Simulation summary

We ran ωB97M-V/C-PCM//B3LYP-D4 with no outer waters on the aqueous-phase complexation reaction Ru(OH)4(H2O)2 + C2H5NO2 ⇌ Ru(C2H4NO2)(OH)3(H2O) + 2 H2O (ligand, in any protonation state: glycinate) (remark: not checked against measurements, and ωB97M-V/SMD's mean absolute error on binding constants is 9.3 log units) and found that its log_10 K (25 °C) is 15.2.
We ran DLPNO-CCSD(T)/CBS//B3LYP-D4 plus ωB97M-V/SMD solvation with no outer waters on [Ta(C2H3O2)(OH)5]⁻ + C2H4O2 = [TaO(C2H3O2)2(OH)2(H2O)]⁻ + H2O (aqueous) (ligand, in any protonation state: acetate) (remark: not checked against measurements, and ωB97M-V/SMD's mean absolute error on binding constants is 9.3 log units) and found that its log_10 K (25 °C) is 5.7.
When the aqueous equilibrium [Hf(OH)4(H2O)2] + C4H6O5 ⇌ [Hf(C4H3O5)(OH)(H2O)3] + 2 H2O (ligand, in any protonation state: L-malate) is calculated with DLPNO-CCSD(T)/CBS//B3LYP-D4 plus ωB97M-V/SMD solvation with no outer waters (remark: not checked against measurements, and ωB97M-V/SMD's mean absolute error on binding constants is 9.3 log units), the log_10 K (25 °C) is 9.9.
We ran ωB97M-V/SMD//B3LYP-D4 with no outer waters on the aqueous equilibrium [VO2(OH)2]⁻ + C6H6O2 ⇌ [VO(C6H4O2)(OH)2(H2O)]⁻ (ligand, in any protonation state: catecholate) (remark: not checked against measurements, and ωB97M-V/SMD's mean absolute error on binding constants is 9.3 log units) and found that its log_10 K (25 °C) is -3.6 and its standard Gibbs free energy of reaction at 25 °C is 20.6 kJ mol⁻¹.